crystal	space group	case	method	theoretical band gap [eV]	measured
trigonal Ag₂Cr₃Se₄S₂Te	No. 143	-	r²SCAN	0.00	-
trigonal Cs₂PdC₂	No. 164	-	GGA-PBE	1.73	-
monoclinic Nb₂SeS₃Br₄	No. 8	2D sheet, 2 layers	HSE06@PBE	2.16	-
diamond cubic Si(110) surface	-	11.5 Å film, hydrogen-capped	HSE	1.62	bulk Si (Fd-3m): band gap = 1.12 eV (298 K)
corundum-type In₂O₃(0001) surface	No. 167	4.9 Å film	GGA-PBEsol	1.23	bulk In2O3 (corundum (α), R-3c): optical gap = 3.7 eV
hexagonal Mg₄AsBr₃Cl₂	No. 189	-	WC	1.99	-
Sr3P4	Fdd2	(010) surface, 12.9 Å film	PBE0@PBE	2.23	-
MgIn2	-	(010) film, about 9 Å thick ({001} on the underlying tetragonal axes), with Cd for the outermost In	r²SCAN	0.00	-
monoclinic CdBiS₂Br(110) surface	No. 12	7.8 Å film	HSE03	2.67	-
rhombohedral CsRbClI	No. 160	-	HSE	4.82	-
wurtzite BeSe(112̄0) surface	-	3.7 Å film	HSE03	4.56	bulk BeSe (F-43m): band gap = 4.2 eV
tetragonal MnAu₂(001) surface	No. 139	12.9 Å film	GGA-PBEsol	0.00	-